With r²SCAN+rVV10, we obtain for H2Mg3O2 [R-3m] a magnetic moment per atom of 0.00 μB/atom.
Calculations on COsRe2 [P-6m2] with DFT-r2SCAN yield a magnetic moment per atom of 0.00 μB/atom.
With r²SCAN+U, we obtain for Ca4Cu5O10 [Cmme] a magnetic moment per atom of 0.00 μB/atom.
With rev-vdW-DF2, we obtain for InSe3Si [R-3] a magnetic moment per atom of 0.00 μB/atom.
Calculations on CaCoN [P42/mmc] with DFT-r2SCAN yield a magnetic moment per atom of 0.00 μB/atom.
Calculations on As4Ba2Si [I-42d] with DFT-r2SCAN yield a magnetic moment per atom of 0.00 μB/atom.
With DFT-r2SCAN, we obtain for LiSiB3 [R-3m] a magnetic moment per atom of 0.00 μB/atom.
With DFT-r2SCAN, we obtain for SrB4S7 [Pmn21] a magnetic moment per atom of 0.00 μB/atom.
With DFT-r2SCAN, we obtain for OsTe4W2 [P-1] a magnetic moment per atom of 0.00 μB/atom.
Calculations on Pt4AsTe2 [R3m] with r²SCAN+D4 yield a magnetic moment per atom of 0.00 μB/atom.
Calculations on BBe4 [I4/m] with DFT-r2SCAN yield a magnetic moment per atom of 0.00 μB/atom.
With DFT-r2SCAN, we obtain for SrLaAlHfO6 [R3] a magnetic moment per atom of 0.00 μB/atom.
With DFT-r2SCAN, we obtain for BNb2Ti [Cmcm] a magnetic moment per atom of 0.00 μB/atom.
Calculations on Se2TeZn3 [Cc] with r²SCAN+rVV10 yield a magnetic moment per atom of 0.00 μB/atom.
Calculations on BaFTe [P21/c] with DFT-r2SCAN yield a magnetic moment per atom of 0.00 μB/atom.
With DFT-r2SCAN, we obtain for Ag2InBSe4 [I-4] a magnetic moment per atom of 0.00 μB/atom.
With DFT-r2SCAN, we obtain for PSSi [Pnna] a magnetic moment per atom of 0.00 μB/atom.
With DFT-PBEsol, we obtain for B6Be12Si [P3m1] a magnetic moment per atom of 0.00 μB/atom.
Calculations on CaIn4Te3 [I4/mcm] with DFT-HSE06 yield a magnetic moment per atom of 0.00 μB/atom.
Calculations on NiSnSe [P213] with r²SCAN+rVV10 yield a magnetic moment per atom of 0.00 μB/atom.
Calculations on Ni11O16V2 [Cm] with r²SCAN+U (remark: the magnetic order is undecided) yield a magnetic moment per atom of 0.28 μB/atom.
With DFT-r2SCAN, we obtain for CCr2 [Pbcn] a magnetic moment per atom of 0.00 μB/atom.
With DFT-HSE06, we obtain for CSi [P42/mnm] a magnetic moment per atom of 0.00 μB/atom.
Calculations on Ga2Li [P6222] with DFT-r2SCAN yield a magnetic moment per atom of 0.00 μB/atom.
With DFT-r2SCAN, we obtain for Co2MgP2 [I4/mmm] (remark: the magnetic order is undecided) a magnetic moment per atom of 0.00 μB/atom.
Calculations on As6Ge6Mo3S15Se2Te5W8 [P3] with r²SCAN+rVV10 yield a magnetic moment per atom of 0.00 μB/atom.
With DFT-r2SCAN, we obtain for O27Pt8Y8 [Cm] a magnetic moment per atom of 0.00 μB/atom.
With r²SCAN+rVV10, we obtain for hexagonal Bi2Ge2Te5 [P-3m1] a magnetic moment per atom of 0.00 μB/atom.
Calculations on BiGa3 [Pbcm] with r²SCAN+rVV10 yield a magnetic moment per atom of 0.00 μB/atom.
With DFT-HSE06, we obtain for BaNb2O6 [Pbam] a magnetic moment per atom of 0.00 μB/atom.
Calculations on BiMnO4Pb [P-421c] with r²SCAN+U yield a magnetic moment per atom of 0.00 μB/atom.
Calculations on Mg3N7Zr4 [I4/mmm] with DFT-PBEsol yield a magnetic moment per atom of 0.00 μB/atom.